First-principles data

Compound; Space group; Case; Functional; Remark; Result
HfTi3N4; I4/mmm; neutral Ti vacancy (site 2 of 2), 32-atom cell; r2SCAN; -; "mean outward relaxation of the nearest neighbours around the defect 0.073 Å; max. displacement of host atoms 0.087 Å"
wurtzite GaP; P63mc; Cu substituting for Ga, 1 in 18; r2SCAN; doubtful; ΔE_sub 2.02 eV
MgCN2; R-3m; Ca substituting for Mg, 1 in 16; MACE-MPA-0 (machine-learned potential); -; ΔE_sub -0.99 eV
tetragonal Au5Ni4; I4/mmm, No. 139; -; r2SCAN; doubtful: it includes the strain energy of another functional's geometry; E_form 0.13 eV/atom
Au7CuAl2; I4/mmm; neutral Cu-on-Au antisite (11-fold site), 30-atom cell, from the pure elements; MACE-MPA-0 (machine-learned potential); -; defect formation energy 0.35 eV
MoIrAl; -; (001) film, about 11 Å thick ({10-10} on the underlying hexagonal axes); HISS; -; D(E) averaged from about 0.2 eV below to about 0.2 eV above E_F 0.351 states/eV per atom
(010) monoclinic Ag2AuPt surface; C2/m, No. 12; 5.6-Å-thick slab; LDA; doubtful: it includes the strain energy of another functional's geometry; E_surf 1.84 J/m²
rhombohedral Mg2S6SeZn5; R3m, No. 160; Al atom occupying a Zn lattice site (Al_Zn) (site 5 of 5), site fraction 1/15; HSE06; -; "calculated largest spacing between adjacent energy levels near the Fermi level 2.538 eV; calculated HOMO-LUMO energy gap ΔE_HL 0.000 eV"
BaZrSn2O7; C2; -; WC; -; calculated E_g 2.45 eV
(010) monoclinic AsBaPt2Sb surface; P2_1/m, No. 11; 9.3-Å-thick slab; MVS; -; D(E) averaged from about 0.2 eV below to about 0.2 eV above E_F 0.372 states/eV per atom
hexagonal GaSrZn; P6_3/mmc, No. 194; -; r2SCAN; -; volume per atom 25.2 Å³/atom
hexagonal CCoN2; P6_3/mmc, No. 194; neutral C-on-N antisite defect (C_N), 32-atom host supercell, chemical potentials taken from the elemental phases; SevenNet-l3i5 (machine-learned potential); -; defect formation energy 1.44 eV